Calculated properties

overlayer of C₆H₆ on the Mo/N-terminated (001) surface of β-Mo₂N, 1.08 nm² of surface per periodic cell / rev-vdW-DF2 (remark: not checked against measurements; a forced packing, past saturation) / adsorption energy per adsorbate averaged over the adlayer, 4.6 per square nanometre, negative if bound: 0.21 eV
ZrO₂ in the polar orthorhombic Pca2_1 phase, (111) orientation, 0% biaxial strain, uniform P reversal, polar ↔ spacer layer exchange / LDA (remark: the same calculation in r2SCAN+rVV10 missed its lab check; real films switch at far lower fields) / intrinsic coercive field from max. dE/dP along the path, forward switching: 11.1 MV/cm / backward intrinsic coercive field (maximum-slope estimate from the switching path): 11.1 MV/cm
Cl at the (10-11)[1-210] symmetric tilt grain boundary in hcp Ru, segregant areal density 1.52 nm^-2 / r²SCAN (remark: this method missed its lab check) / most negative segregation energy among the sites, from the most stable site in bulk Ru (negative = attractive): -0.69 eV
CHF₃ adsorbed on chlorinated rutile TiO₂(110) with 2.6 terminal and 2.6 bridging Cl per nm², not dissociated, surface concentration 0.87E14 cm-2 / rev-vdW-DF2//r²SCAN+rVV10 (remark: not checked against measurements; depends on the slab's thickness) / adsorption energy, defined as E(adsorbate/surface) − E(surface) − E(free adsorbate): -0.47 eV
a-Si₃N₄ with 4.3 NH₂/nm² and 4.3 NH/nm², F atom (bonded to Hf; accepting an H bond from N; F-Hf 1.98 Å; one of 3 alike) of intact adsorbed HfF4, at a coverage of 0.86/nm² / PBEsol ΔSCF on r²SCAN+rVV10 geometries (remark: not checked against measurements; one small patch, and a learned potential made the glass; the surface is metastable, as it has a lower form) / ΔEB(F 1s) relative to Hf-bonded F in HfF₄ gas: -4.22 eV
α-cristobalite SiO₂(101) with OSiMe3 and OH coverages of 2.4 and 2.4 nm⁻², adsorbed product of the step O-H* + SiMe3(NMe2) → O-SiMe3* + HNMe2, at a coverage of 0.61/nm² / r²SCAN on r²SCAN+rVV10 geometries (remark: one of several forms of this termination; the product may have lower forms) / E_vac(with adsorbate) − E_vac(without adsorbate): -0.05 eV
a-InGaZnO₄ (low density, 5.53 g/cc), Ga atom (bonded to 4 O; 3.21 Å from the defect) at an O vacancy (charge +2; the missing O was bonded to 2 In and 1 Ga; nearest metals In at 2.1 Å, In at 2.5 Å, Ga at 2.6 Å, Ga at 3.2 Å and Zn at 3.6 Å) / LAK on r²SCAN geometries (remark: such values missed their lab check; a learned potential made the glass; includes a lasting rearrangement of the glass) / ⁷¹Ga quadrupolar coupling constant C_Q: 21.1 MHz
gas-phase dissociative ionization e⁻ + Al(OEt)2 → Al(OEt)⁺ + OEt + 2 e⁻ / PBE0-D3(BJ)//ωB97X-D3(BJ) (remark: not checked against measurements; a structure keeps a stray imaginary mode) / thermochemical threshold Eth(0 K): 11.18 eV
amorphous In-Ga oxide (In:Ga = 1:2), In atom (bonded to 5 O; to 6 O without the defect; 2.22 Å from the defect) at an O vacancy (charge 0; the missing O was bonded to 1 In and 2 Ga; nearest metals Ga at 1.6 Å, Ga at 1.7 Å, In at 2.2 Å, In at 3.3 Å and Ga at 3.5 Å) / HSE06 on r²SCAN geometries (remark: such values missed their lab check, which had only other elements; a learned potential made the glass) / ¹¹⁵In quadrupole coupling C_Q (eQV_zz/h): 309 MHz
isolated neutral Cr–Se atom pair, spin treatment: unrestricted, state: lowest found / scalar-relativistic PBE0 (remark: unlike r2SCAN's) / excess of α over β electrons at an interatomic distance of 0.7 Å: 0.00 / excess of α over β electrons at an interatomic distance of 1.5 Å: 2
ZrO₂ (polar orthorhombic, No. 29) doped with Al and Ta on 6.25% and 6.25% of the cation sites respectively, at zero stress, one Zr₂₈Al₂Ta₂O₆₄ SQS realization, spatially uniform switching, roles of polar and spacer layers exchanged / r²SCAN (remark: not checked against measurements; another path to the same state is lower) / polarization switching barrier: 32.9 meV per formula unit
(100)-(2×1) Si₀.₅Ge₀.₅ with a single H on each dimer atom, having adsorbed 4.9 HCl per nm², simulation cell with a 1.23 nm² cross-section parallel to the surface / r²SCAN+rVV10 (remark: a rebuilt layer, which a real surface needn't reach; one random arrangement of the alloy) / initial-state mean Bader charge of the surface silicon atoms that go on to bond 1 added H: 0.40 e / ⟨q_Bader⟩ after modification, surface Si coordinated by 1 added H: 1.13 e / avg. length of intact Si–Ge/Si–Si back bonds, before modification, surface Si binding 1 added H: 2.385 Å / post-modification mean length of intact back-bonds to Ge and Si at surface Si sites with 1 added H: 2.362 Å
H-terminated Si(100)-(2×1), one H per dimer atom, after substituting Cl for 1.7 H per nm², removal of one surface atom as SiCl(g), simulation cell with a 1.18 nm² cross-section parallel to the surface / RPBE//r²SCAN+rVV10 (remark: not checked against measurements; an upper bound) / minimum removal energy over the sites sampled, any ligands coming from the surface: 5.24 eV
amorphous indium gallium zinc oxide with an atomic ratio of In:Ga:Zn = 2:3:1, Ga atom (bonded to 4 O at 1.83 to 1.91 Å), pristine, quenched model 1 / r²SCAN with semicore states (remark: such values missed their lab check; a learned potential made the glass) / ⁷¹Ga quadrupolar coupling constant C_Q: 22.5 MHz
bare Cu(111), reaction C4H9S* + H2 → BuSH + H* at a full inhibitor layer of butanethiol (bound by BuSH → C4H9S* + ½ H2; 6.1 per nm²), 1.48 nm² cell, gas at 10 Pa / transition-state theory on r²SCAN+rVV10 (remark: this method missed its lab check on layers' densities and losses) / kB T² d ln k_des/dT for the gaseous product at 250 °C: 0.86 eV / base-10 logarithm of the Arrhenius A factor for release of the gaseous product from the surface, in s⁻¹, at 250 °C: 17.9 / log10[k_des(product) (s⁻¹)] at 250 °C: 9.6
native-oxide model for ruthenium consisting of a disordered RuO₂ layer on Ru(0001) with 3.8 OH per square nanometre, reaction RuO4 → RuO3* + O*, cell footprint 1.57 nm² / r²SCAN+rVV10 (remark: one patch of a glass that a learned potential made) / Bader partial charge on the reacting O atom in the transition-state structure: -0.86 e